{"formula": "calcium- and niobium-codoped wurtzite GaN, with 33.3% and 16.7% of cation sites occupied, respectively", "case": "stress-free, one quasi-random Ga24Ca16Nb8N48 cell, lowest unconstrained path found for polarization reversal in 48 formula units", "xc": "r2SCAN+rVV10", "remark": "not checked against measurements", "switching barrier [meV per formula unit]": 34.8}
{"formula": "clean (110) face of rutile GeO2", "case": "recoil ejection of Ge from the surface, kick along the outward normal to the Ge atom, which has 6 Ge-O bonds to the surface and lies 1.09 Å below the highest atom, 1.07 nm² cell at 0 K", "xc": "r2SCAN molecular dynamics", "remark": "not checked against measurements; may be off, as the trajectory didn't conserve energy well", "outward kinetic energy left to the GeO2 once it has escaped (estimated after a recoil of 9.053 eV) [eV]": 0.06}
{"formula": "B in a subsurface interstitial site below the N-terminated (10-11) face of TaN in the ε phase", "case": "1.2 B atoms/nm², most stable site up to 2.15 Å deep", "xc": "r2SCAN+rVV10 on rescaled rev-vdW-DF2 geometries", "remark": "the same calculation in rev-vdW-DF2 missed its lab check on pure metals; metastable, as a structure with a displaced host atom lies over 1 eV lower", "absorption energy (B taken from gaseous BH3 minus 3/2 H2, negative if exothermic) [eV]": 1.56, "energy relative to B on the surface [eV]": 1.92}
{"formula": "wurtzite AlN", "sg": "P63mc", "case": "Li on Al's site next to Sc on Al's site, charge +1, spin 3/2, about Cs symmetry, nucleus: N with 3 Al at 1.91 to 1.94 Å and 1 Li at 2.11 Å, with the most spin", "xc": "r2SCAN on HSE06 geometries", "quadrupole coupling eQVzz/h of ¹⁴N [MHz]": 4.78, "net spin on the atom (in its Voronoi cell) [electrons]": 0.666}